Calculated properties

Ba6O5F in C2/m, (010) surface, 17.4 Å film by HSE -> density of states within about 0.2 eV of the Fermi level 0.253 states/eV per atom
Sr2TiTaO6 in #225 by r²SCAN -> lattice constant a 7.950 Å
WC-type niobium nitride, chromium replacing niobium, on 1 of 18 sublattice sites by r²SCAN -> lattice constant a 2.942 Å, lattice constant c 2.860 Å, mean distance from the doped site to its 6 nearest neighbours 2.182 Å, change in volume per atom -1.319 %
Zr2Ti2Cr3N7 in #160 by r²SCAN -> density of states within about 0.4 eV of the Fermi level 0.259 states/eV per atom, spin polarisation near the Fermi level -23.70 %, largest spin moment on one atom 2.501 μB
MoGaO4 in #109 by PET-OMat-S (machine-learned potential) -> lowest optical phonon at the zone centre (negative if imaginary) 133.2 cm⁻¹
K2AgBi in #63 by r²SCAN -> lattice constant a 10.63 Å, lattice constant b 8.491 Å, lattice constant c 6.360 Å
Hf5ZrN6 in P-6 by r²SCAN -> calculated band gap 0.0 eV
Hf4Zr2C3N3 in Pmm2, neutral Hf vacancy (site 1 of 4), 24-atom cell, from the pure elements by PET-OMat-S (machine-learned potential) -> defect formation energy 6.0 eV
scrutinyite (lead dioxide), (010) surface plane, d_slab = 8.9 Å by HSE -> calculated smallest direct gap 1.381 eV
La2Cu3Ga4Ge in #115, neutral missing copper atom (4-fold site), 40 atoms/cell by r²SCAN -> density of states within about 0.4 eV of the Fermi level 0.380 states/eV per atom
MnCoGe in P63/mmc, (10-10) surface, 10.4 Å film by r²SCAN (remark: doubtful) -> surface energy 1.8 J/m²
Ba2Au3Sn4Ge in P-4m2 by r²SCAN -> lattice constant a 4.873 Å, lattice constant c 11.16 Å
scheelite-type barium tungstate in #88, sodium replacing tungsten, on 1 of 8 sublattice sites by HSE (remark: doubtful: it includes the strain energy of another functional's geometry) -> substitution energy 14.2 eV
ZrNbCAs (11-20) in #164, d_slab = 5.0 Å by optB88-vdW (remark: doubtful: it includes the strain energy of another functional's geometry) -> surface energy 2.3 J/m²
Sn2Ge9Si in #156, gallium replacing tin (site 1 of 2), on 1 of 8 sublattice sites by r²SCAN (remark: doubtful) -> substitution energy -0.4 eV
Ca2SiO4 in C2/c, (001) surface, 5.9 Å film by HISS -> electron affinity 2.0 eV
BiSb3S3Te3 in #6 by rVV10 (remark: without LO-TO splitting) -> top optical phonon 253 cm⁻¹
La2Pt4PdGa3 in C222, Pb substituting for Ga (8-fold site), 1 in 9 by GGA-PBEsol -> substitution energy 0.6 eV
SnGe5Te6 in #8, neutral native tellurium interstitial, 36 atoms/cell by HSE -> calculated widest gap near the Fermi level 0.268 eV, calculated gap between filled and empty levels 0.268 eV
Ba2OHI in #12 by HISS -> calculated band gap 4.7 eV
K5AuP2 (11-20) in #166, d_slab = 8.3 Å by HSE -> electron affinity 2.3 eV
TiV5Sb2 in #115, neutral antimony-on-titanium antisite defect, pure-element reservoirs, 32-atom supercell by SevenNet-l3i5 (machine-learned potential) -> defect formation energy 2.1 eV
NaIn2GaI4 in #10, neutral missing iodine atom (next to 1 Ga, 3 In and 2 Na), 32 atoms/cell by r²SCAN -> mean outward shift of the defect site's first shell of neighbours -0.145 Å, largest shift of a host atom 0.620 Å
Al2PAs in #166 by GGA-PBEsol -> calculated band gap 0.0 eV